At the the Bethe-Salpeter equation (on r²SCAN's bands, from G0W0's gap) level, wurtsalt ZnZrN2 (P3m1) (gap: G0W0) shows a calculated first bright exciton energy (based on the G0W0 gap) of 3.68 eV.